| Formula | System | Functional | Remark | Result |
|---|---|---|---|---|
| atomic I adsorbed on Ru(0001) precovered with 1.3 cod per nm² | 1.59 nm² cell, cod: 1,5-cyclooctadiene | rev-vdW-DF2 | this method missed its lab check on clean surfaces | adsorption energy E_ads (negative = bound) -3.64 eV |
| Si(OEt)4 adsorbed on chlorinated rutile TiO2(110), with 2.6 terminal Cl and 2.6 bridging Cl per nm² | coverage 0.87 per nm², intact | r²SCAN+rVV10 | not checked against measurements; depends on the slab's thickness | adsorption energy (negative if bound) -1.05 eV |
| H₂O(ads) on Mo(321) with an initial acetylacetonate coverage of 1.8 per nm² | 1.67 nm² cell, acac: acetylacetonate | rev-vdW-DF2 | this method missed its lab check on clean surfaces; the layer has a lower arrangement that the search missed | adsorption energy E_ads (negative = bound) -0.83 eV |
| SiH₃Cl adsorbate on a tetragonal WSi₂(112) slab with Si termination and a pre-existing F adlayer of 16.9 atoms nm⁻² | in-plane cell area 1.24 nm² | optB88-vdW//rev-vdW-DF2 | the same calculation in rev-vdW-DF2 missed its lab check on clean surfaces; the surface itself rearranges; the layer has a lower arrangement that the search missed; may include a further rebuilding of the surface | adsorption energy E_ads (negative = bound) -0.37 eV; change in E_ads with respect to the pristine surface (positive = less strongly bound) 0.02 eV |
| C₂H₆ on the bare (0001) facet of hexagonal La₂O₃ | adsorbed without dissociation, 0.83/nm² | HSE06-D3//r²SCAN+rVV10 | - | adsorption energy (negative if bound) -0.36 eV |
| NH₃ on CH₂CHCH₂-precovered Ir(111) (2.9 CH₂CHCH₂/nm²) | in-plane cell area 1.03 nm² | RPBE//rev-vdW-DF2 | the same calculation in rev-vdW-DF2 missed its lab check on clean surfaces | adsorption energy E_ads (negative = bound) 0.20 eV; change in E_ads with respect to the pristine surface (positive = less strongly bound) 0.93 eV |
| atomic iodine adsorbed on the Si-terminated (110) surface of Mo₃Si with 3.7 preadsorbed PF₃ per nm² | in-plane cell area 1.35 nm² | rev-vdW-DF2 | this method missed its lab check on clean surfaces | adsorption energy E_ads (negative = bound) -2.39 eV; change in E_ads with respect to the pristine surface (positive = less strongly bound) 0.17 eV |